Computed values

| crystal | symmetry | case | theory | remark | result | lab value |
|---|---|---|---|---|---|---|
| rutile VO2 | P42/mnm | (100) surface, 6.8 Å film | GGA-PBEsol | - | work function Φ 5.69 eV | VO2 (P21/c): work function 4.81 eV |
| phenacite-type Ge3N4 | - | - | LDA | - | computed largest energy gap near the Fermi level 2.347 eV; computed electronic gap between occupied and empty levels 2.347 eV | - |
| Fe2CoNi | P4/mmm | - | r²SCAN | - | electronic density of states near the Fermi level (within about 0.4 eV) 0.777 states/eV per atom; degree of spin polarisation around E_F -67.99 %; largest local spin magnetic moment μ_spin 2.840 μB | - |
| Co3Ag | Pm-3m | - | r²SCAN+rVV10 | doubtful: it includes the strain energy of another functional's geometry | heat of formation 0.31 eV atom⁻¹ | - |
| AgSe | F-43m | (110) surface, 12.4 Å film | GGA-PBEsol | - | electronic density of states near the Fermi level (within about 0.2 eV) 0.914 states/eV per atom | - |
| ScAlO3 perovskite | Pnma | Hf substituting for Sc, 25% Hf | RPBE | doubtful | total magnetization of the cell 1 μB | - |
| pyrochlore La2Ti2O7 | Fd-3m | Ce substituting for La, 1 in 8 | GGA-PBE | - | substitutional energy 0.30 eV | - |
| In2AlGaP4 | Cm | (010) surface, 10.1 Å film | PBE0@PBE | - | computed minimum direct band gap 2.805 eV | - |
| Pt2Al3 (10-10) | P-3m1 | film thickness 14.6 Å | vdW-DF-cx | - | computed VBM–CBM gap 0.00 eV | - |
| ordered Hf0.5Ti0.5O2 | P2_12_12 | - | GGA-PBEsol | - | volume 11.2 Å^3/atom | - |
| CdHfO3 (001) | C2/m | film thickness 7.1 Å | LDA | - | CBM depth below vacuum 3.89 eV | - |
| Pd3Ni4Ge4Si | Fmm2 | Zn incorporated on the Pd sublattice (Zn_{Pd}) (site 1 of 2), 1-in-6 replacement | LDA | - | electronic density of states near the Fermi level (within about 0.4 eV) 0.463 states/eV per atom | - |
| LaFeSi | P4/nmm | (100) surface, 12.1 Å film | GGA-PBE | doubtful | electronic density of states near the Fermi level (within about 0.2 eV) 1.177 states/eV per atom | - |
| In2Ga2As3Sb | Pm | - | r²SCAN | doubtful: it includes the strain energy of another functional's geometry | heat of formation -0.31 eV atom⁻¹ | - |
| Li2SbNbO6 (11-20) | R-3 | film thickness 5.1 Å | GGA-PBEsol | - | CBM depth below vacuum 4.07 eV | - |
| PbSiGe2 | I-42d | - | r²SCAN | - | volume 25.8 Å^3/atom | - |
| ordered Ga0.5Al0.5N (11-20) | P3m1 | film thickness 6.3 Å | PET-OMAD-S (machine-learned potential) | - | surface energy 2.06 J m⁻² | - |
| ZrO2 | P42/nmc | La substituting for Zr, 1 in 8 | GGA-PBE | - | length of lattice vector a 3.686 Å; length of lattice vector c 5.344 Å; average of the 4 shortest interatomic distances from the doping site 2.403 Å; relative change in volume per atom 4.783 % | - |
| hexagonal WN | P-6m2 | - | vdW-DF-C09 | - | electronic density of states near the Fermi level (within about 0.2 eV) 0.502 states/eV per atom; average electron speed at the Fermi level 7.244 10⁵ m/s | - |
| Sc3In2GaN6 | C2/m | - | r²SCAN | doubtful | hole conductivity effective mass (directional harmonic mean) 0.617 m₀ | - |
| La2Ni2In | P4/mbm | - | LDA | doubtful: it includes the strain energy of another functional's geometry | heat of formation -0.36 eV atom⁻¹ | - |
| Ga2AlSb3 | I-4m2 | neutral Sb vacancy defect (Vac_{Sb}) (next to 4 Ga), (001) biaxial strain ε = -1%, 30-atom cell, relative to the pure elements | GGA-PBEsol | doubtful | formation energy E_f 2.85 eV | - |
| ordered Na1.5Li0.5O | Pn-3m | - | GGA-PBEsol | doubtful: the cell and its end members may not have kept one structure | mixing enthalpy with respect to Fm-3m Li2O and Fm-3m Na2O 91.41 meV per atom | - |
| Nb4CN2 (100) | I4/mmm | film thickness 6.6 Å | r²SCAN | - | work function Φ 3.38 eV | - |
| GeSn2SiO8 | Pmmm | - | SevenNet-0 (machine-learned potential) | - | volume 10.7 Å^3/atom | - |
| GaInAsSb | R3m | (11-20) surface, 8.6 Å film | GGA-PBE | - | valence band maximum below the vacuum level 4.73 eV | - |
| Rb2S3 | Cmc21 | (100) surface, 14.7 Å film | GGA-PBEsol | - | valence band maximum below the vacuum level 4.51 eV | - |
| Pd (001) | - | film thickness 11.7 Å | LDA | doubtful: it includes the strain energy of another functional's geometry | surface energy 2.20 J m⁻² | Pd (fcc, Fm-3m): mean surface energy 2.1 J/m² |
| TaNbO5 | Pmn2_1 | N incorporated on the O sublattice (N_{O}) (next to 2 Ta), x_N = 10% | RPBE | - | total magnetization of the cell 1 μB; largest local spin magnetic moment μ_spin 0.899 μB | - |
| CdHgSSe | R3m | - | LDA | - | volume 25.9 Å^3/atom | - |
| SrTe | - | (110)-oriented slab, thickness of about 9 Å, with substitution of the outermost Sr by Pb | LDA | - | CBM depth below vacuum 4.49 eV | - |
| Sc2GaN3 | Immm | - | SevenNet-0+D3(BJ) (machine-learned potential) | - | heat of formation -1.50 eV atom⁻¹ | - |